## hexagonal ScNi₅ in #191, (112̄0)-oriented surface
r²SCAN results
specific surface energy: 2.2 J m⁻²

## Na2CN2 in C2/m
HSE06 results
calculated minimum direct band gap: 4.72 eV

## monoclinic ScSb₂₄As₇S₄₈ in #8
r2SCAN+D4 results
net magnetic moment μ: 0.0 Bohr magnetons per atom

## monoclinic PdSO₃ in #11
r2SCAN+rVV10 results
density ρ: 4.44 g/cm3
energy relative to competing phases: 53 meV/atom
crystal binding energy relative to isolated atoms: 4.17 eV per atom